DFT results

Bi6WO12 (R-3), temperature: 900, bands: hse06, carriers: electrons, doping: 19 by r2SCAN's bands fitted to HSE06's (without spin-orbit coupling) => HSE06 bandgap used in the calculation 3.42 eV
Mg4GeO6 (R-3m), temperature: 300, bands: hse06, carriers: electrons, doping: 19 by r2SCAN's bands fitted to HSE06's (without spin-orbit coupling) => HSE06 bandgap used in the calculation 5.22 eV